## Pb3CdS4(11-20) surface (R-3m, No. 166), film thickness 10.4 Å
DFT (PBE) results
calculated smallest direct gap: 0.802 eV

## TaMoCN(11-20) surface (P-6m2, No. 187), film thickness 4.4 Å
r2SCAN meta-GGA results
surface formation energy: 2.88 J/m²